With vdW-DF-cx, we obtain for Sn_Ge (next to 1 Ge and 3 Si) in Ge₃Si₃C₂ (P3m1) (1 in 12) a density of electronic states g(E) within roughly 0.4 eV on either side of the Fermi level of 0.170 states/eV per atom.

With PBE, we obtain for the (112̄0) face of AgBiS₂ (silver bismuth sulfide) (R3̄m) (8.1 Å film) an average distance from each atom to its closest neighbor of 2.478 Å, a film thickness measured between the outermost atomic centers of 6.715 Å and a minimum distance between any two atoms of 2.361 Å.

Calculations on Al₃InAs₃Sb (Cm) with PBEsol yield a m_h* (harmonic average over directions) of 0.155 m_0, an arithmetic mean of the Voigt and Reuss shear moduli of 32.78 GPa, a Young's modulus (Voigt–Reuss–Hill average) of 83.61 GPa, a highest Gamma-point phonon wavenumber of the calculated cell of 356.4 1/cm, a ν_VRH of 0.276 and a H_V (empirical estimate) of 4.949 GPa.

Calculations on Rb₂Se₃ (rubidium selenide) (Cmc2₁) with HSE06@PBE yield a computed electronic band gap of 1.36 eV.